First-principles data

Formula; Symmetry; System; Method; Remark; Result
tetragonal HfO₅Sr₃; No. 127; -; r2SCAN+rVV10; -; bulk elastic modulus 115 GPa
monoclinic AlFe₃Pd₅; No. 5; -; DFT (r2SCAN); -; ΔEf -0.26 eV per atom
trigonal Au₂BaCsSb₂; No. 164; -; r2SCAN+rVV10; -; ΔEf -0.76 eV per atom
NiGaSn; R-3m; (0001) surface, no spin; DFT (r2SCAN); -; γ_surf 0.75 J m-2
tetragonal Be₂CuPt₄; No. 139; (0 0 1) surface; DFT (r2SCAN); -; γ_surf 1.84 J m-2
orthorhombic K₆Nb₅O₁₈Ta; No. 25; -; DFT (r2SCAN); -; magnetization M 0.00 μB/atom
Ag3Mg2AsO6; P3112; -; hybrid DFT (HSE06); -; "computed direct band gap 2.18 eV; computed Eg (with SOC) 2.17 eV"
orthorhombic AlMgPd; No. 62; -; DFT (r2SCAN); -; bulk elastic modulus 92 GPa
orthorhombic Ni₇O₈Os; No. 42; -; r2SCAN+U; -; ΔEf -0.94 eV per atom
monoclinic AcGaLaN₃; No. 15; (0 1 0) surface; HSE06, as a correction to r2SCAN+rVV10; about 1.3 eV more on a face of like energy; "ionisation energy (IE) of the most stable crystal face calculated with HSE06 2.52 eV; depth of the HSE06 conduction band minimum below the vacuum level -0.15 eV"
trigonal Mg₃Ni₂; No. 164; -; DFT (r2SCAN); -; computed electronic band gap 0.00 eV
monoclinic Hf₂N₁₁ScTi₆; No. 12; He at an interstitial site; DFT (r2SCAN); -; "interstitial helium binding energy -2.90 eV; partial atomic volume of a single added He atom 35.0 Å^3; He-induced change in net cell magnetic moment (one atom added) 0.00 Bohr magnetons"
MgTlAs; P21/m; -; DFT (r2SCAN); -; computed direct band gap 1.11 eV
tetragonal Li₂N₂Si; No. 122; -; DFT (r2SCAN); -; cell volume per atom 9.0 Å³ per atom
AgHBrF; Cmc21; (150) surface; r2SCAN+rVV10; -; γ_surf 0.21 J m-2
monoclinic Hg₈Te₉Zn; No. 5; -; hybrid DFT (HSE06); -; computed electronic band gap 0.97 eV